Computed values

compound; system; method; WBI(Si–P_leaving); IAO partial charge of the central Si [e]; IAO partial charge of the leaving phosphorus atom [e]; WBI of the forming Si–O bond
the third transition state in the aqueous oxidation of the Si-P bond of SiH2(OH)-PH2 (a cluster model of phosphorus-doped silicon) by H2SO5; "3 further explicit waters, etchant at 1 mol/L, its parts already together, multistep oxidation; at this point: Si-O forms and H transfer"; ωB97M-V/SMD//B3LYP-D4; 0.77; 1.04; 0.92; 0.31